{"formula": "rocksalt silicon monotelluride", "xc": "RPA@r2SCAN", "energy relative to the Cmc21 structure [meV/atom]": 299.6}